DFT results

## CuFe7C2 (P4/mmm, no. 123), -1% biaxial strain in the (001) plane
DFT-PBE results
remark: doubtful: it includes the strain energy of another functional's geometry
energy relative to the unstrained cell: 24.01 meV/atom

## HfZrO4 (Pc), +1.5% biaxial strain in the (100) plane, other dimensions held
DFT-PBE results
remark: doubtful
energy relative to the unstrained cell: 7.098 meV/atom

## CoFe (Cmmm, no. 65), +0.75% uniaxial strain along [001]
SevenNet-l3i5 (machine-learned potential) results
energy relative to the unstrained cell: 0.120 meV/atom
uniaxial stress, positive in tension: 0.514 GPa

## ordered Sn0.5Si0.5O2 (Cmmm, no. 65), -0.5% uniaxial strain along [001]
rigid-ion Morse (force field) results
energy relative to the unstrained cell: 0.241 meV/atom
uniaxial stress, positive in tension: -1.550 GPa